HSE06 hybrid DFT predicts that BaSr3O8 in Fmmm has an excess enthalpy over a mechanical mixture of Immm SrO2 and Immm BaO2 of 10.80 meV atom⁻¹.